Calculated properties

Q: What does PET-OMAD-S (machine-learned potential) give for La2AgGa2 [P4/mbm]?
A: The isotropic shear modulus μ (Hill approximation) is 25.73 GPa, the Hill-averaged Young's modulus is 68.11 GPa, the C11 is 79.74 GPa, the C12 is 58.04 GPa, the C13 is 47.72 GPa and the C33 is 116.4 GPa.

Q: What does MACE-MPA-0 (machine-learned potential) give for a neutral P-on-Sb antisite defect (P(Sb)) (next to 3 Ga and 1 In) in In2Ga3P3Sb2 [Cm, No. 8] (pure-element reservoirs, 30-atom supercell)?
A: The E_f is -0.58 eV.